DFT results

hafnium aluminum silicide Hf2AlSi2 in Immm, -0.8% biaxial strain in the (010) plane by PET-MAD-S 1.6 (machine-learned potential) (remark: without LO-TO splitting) => top zone-centre optical mode 456 cm⁻¹
LiLu2AuO2Te2 in P-4m2 by DFT-PBEsol (remark: without LO-TO splitting) => top zone-centre optical mode 493 cm⁻¹
GeSn2 in P3m1 by GFN1-xTB (tight binding) (remark: without LO-TO splitting) => top zone-centre optical mode 232 cm⁻¹
VPd in Pmma, +0.75% uniaxial strain along [100] by MACE-MPA-0 (machine-learned potential) (remark: without LO-TO splitting) => top zone-centre optical mode 192 cm⁻¹
ZrCoZn in Cmcm, +1.6% uniaxial strain along [001], other dimensions held by MACE-MPA-0 (machine-learned potential) (remark: without LO-TO splitting) => top zone-centre optical mode 220 cm⁻¹
CsCuI2 in P4/nmm by DFT-HSE06 (remark: without LO-TO splitting) => top zone-centre optical mode 151 cm⁻¹
Hg3SSe2 in I-4m2, on the lattice of Cd3SSe2 by Stillinger-Weber (force field) (remark: without LO-TO splitting) => top zone-centre optical mode 341 cm⁻¹
thallium nickel fluoride TlNiF6 in R-3 by PET-OMat-S (machine-learned potential) (remark: without LO-TO splitting) => top zone-centre optical mode 564 cm⁻¹
Ca2MnTeO6 in Fm-3m by DFT-r2SCAN (remark: not the ground state; without LO-TO splitting) => top zone-centre optical mode 747 cm⁻¹
C2BiO3 in C2/m by rVV10 (remark: without LO-TO splitting) => top zone-centre optical mode 1735 cm⁻¹
CsLiSeO4 in F-43m by AM05 (remark: without LO-TO splitting) => top zone-centre optical mode 879 cm⁻¹
CaPt3ZnAl intermetallic in P2/m by DFT-r2SCAN (remark: without LO-TO splitting) => top zone-centre optical mode 338 cm⁻¹